Computed values

Within r²SCAN ΔSCF on r²SCAN+rVV10 geometries, a Cl atom (bonded to B, and to 2 Hf of the surface; one of 2 alike) of intact adsorbed BCl3 on clean (001)-oriented monoclinic HfO2 surface (coverage = 0.95/nm2) (remark: not checked against measurements; the surface is metastable, as it has a lower form; at best metastable, as a reacted form is lower; a bond of the surface opens) is found to have a Cl 2p3/2 binding energy shift relative to Cl bonded to B in gas-phase BCl3 of -1.67 eV, an initial-state contribution to the Cl 2p3/2 core-level shift relative to Cl bonded to B in gas-phase BCl3 of 0.10 eV and a final-state effect on the Cl 2p3/2 core-electron binding energy shift from Cl bonded to B in gaseous BCl3 of -1.77 eV.
Within r2SCAN meta-GGA, Be on Si's site in Si2CN4 (Aea2) is found to have a number of unpaired electrons (q = -1) of 1 and a number of unpaired electrons (q = -2) of 0.0.
Within r²SCAN+rVV10, the reaction O-H* + WF6 → O-WF5* + HF (first ligand exchange) on α-quartz SiO2(0001) with 9.7 geminal silanols per nm² (lateral cell size 1.44 nm²) is found to have a d_W–O (newly formed bond, final state) of 1.85 Å.
An oxygen–silicon divacancy in zircon (ZrSiO4) (charge -1, spin 1/2, about C1 symmetry, nucleus: Zr with 8 O at 2.07 to 2.28 Å, 2.07 Å from the atom with the most spin) was studied in HSE06 hybrid DFT (remark: this charge is never the stable one; the isotropic part lacks core polarization), where its Zr-91 spin-dipolar hyperfine constant A_dip (A∥ = A_iso + 2A_dip) equals -2.98 MHz.
Within LC-ωPBE-D3(BJ)/SMD//B3LYP-D4, the aqueous oxidation of the Ge-Ge bond of GeH(GeH3)2-GeH3 (a cluster model of germanium) by H2O2 with F⁻ (3 further explicit waters, etchant at 1 mol/L, its parts already together, one-step oxidation) (remark: this method missed its lab check; the change with temperature is unreliable; ωB97M-V's barriers for Ge and SiGe are far above those from measured etch rates) is found to have a log10 of the per-bond transition state theory rate in s⁻¹ at 80 °C with 1 M preformed etchant complex of -16.7.
Within RPBE ΔSCF on r²SCAN+rVV10 geometries, a C atom (in C4MoO4; bonded to O and Mo) of reacted Mo(CO)6 (split into C4MoO4 (on Ti), C (on Ti), O (on Ti) and CO (on Ti)) on adsorbate-free Ti (0001) facet (coverage = 0.84/nm2) (remark: its lab check passed, but had no case like this; other products may be lower) is found to have a C 1s core-level binding energy (CLBE, Fermi-level reference, aligned to one measured peak) of 285.30 eV.
the reaction SiH4* → SiH3* + H* on Si-terminated MnP-type RhSi(011) (axes b < a < c) precovered with 4.4 PF3 per nm² (1.58 nm² cell) was studied in harmonic transition-state theory on RPBE//rev-vdW-DF2 (remark: any barrier to entering the layer is left out; no saddle was found on the path), where its log10 γ (reaction probability per gas-phase collision with the surface, no blocking by the layer, 300 °C) equals -8.5.
Within LC-ωPBE-D3(BJ)/SMD//B3LYP-D4, the aqueous oxidation of the Si-Si bond of SiH(OH)2-SiH3 (a cluster model of silicon) by H2SO5 (3 further explicit waters, etchant at 1 mol/L, its parts already together, one-step oxidation) (remark: this method missed its lab check) is found to have a maximum Gibbs energy rise from the reactants or any minimum to a later transition state at 25 °C of 82.0 kJ/mol and a log10 of the per-bond transition state theory rate in s⁻¹ at 25 °C with 1 M preformed etchant complex of -1.6.
The etch step SOCl2(g) → Cl (on 1 Zn) + SOCl (on 1 S) (SOCl2 breaking its S-Cl bond) on clean zincblende ZnS(110) (A = 1.22 nm² per surface cell) was studied in transition-state theory on RPBE//r²SCAN+rVV10 (remark: not checked against measurements; the saddle may be that of another motion), where its log10 of the gas-surface reaction rate per open site in s⁻¹ at 1 Torr and 25 °C, gas phase as the initial state equals -8.9, its log10 of the gas-surface reaction rate per open site in s⁻¹ at 1 Torr and 250 °C, gas phase as the initial state equals -4.6 and its log10 of the gas-surface reaction rate per open site in s⁻¹ at 1 Torr and 600 °C, gas phase as the initial state equals -2.2.
Within r²SCAN + harmonic transition-state theory, a Ge dangling bond (backed by three Ge) near the interface of GeO2 on Ge(001) (1.5 Å into the Ge from interface 2, total charge 0, reaction: Ge-H + HF → Ge-F + H2) (remark: one path at one site in one model; the reactants have a lower arrangement; only H's modes are counted; no tunnelling; not checked against measurements) is found to have a hydrogen-to-deuterium isotope effect on the forward reaction rate at 125 °C of 2.6 and a hydrogen-to-deuterium isotope effect on the forward reaction rate at 400 °C of 1.9.
gaseous GaCl2(AsH3) (name: (arsine)dichlorogallium) was studied in binary-encounter-Bethe (BEB) theory on Hartree-Fock orbitals with an ωB97M-V threshold (remark: this method missed its lab check), where its peak total electron-impact ionisation cross-section equals 14.1 Å².
Within DD-PBE0 on HSE06 geometries, a pair made of nitrogen incorporated on the oxygen sublattice and zinc incorporated on the indium sublattice in c-diindium trioxide (charge +1, spin 1/2, on the In site with 6 O at a mean 2.19 Å, about C1 symmetry, nucleus: In with 5 O at 2.12 to 2.24 Å and 1 N at 2.29 Å, 2.29 Å from the atom with the most spin) is found to have a net unpaired spin inside the atomic Voronoi polyhedron of -0.002 electrons.